MgCuO2 (magnesium copper oxide) (P4mm) was studied in rev-vdW-DF2, where its average volume per atom equals 13.1 Å^3/atom.